Simulation summary

PdNi4, (100) film, about 7 Å thick ({211} on the underlying cubic axes), with Co for the outermost Ni by PBEsol => density of states within about 0.2 eV of the Fermi energy 1.663 states/eV per atom, spin polarization P close to the Fermi level -79.33 %, maximum local spin moment 1.906 μB
Sn(110) slab (Pa-3), 4.2 Å slab by LDA => density of states within about 0.2 eV of the Fermi energy 0.652 states/eV per atom
Bi2SnZr6(10-10) slab (P-62m), 6.7 Å slab by r2SCAN => density of states within about 0.2 eV of the Fermi energy 1.210 states/eV per atom
ScY4S4(101) slab (I4/m), 9.1 Å slab by PBEsol => density of states within about 0.2 eV of the Fermi energy 0.741 states/eV per atom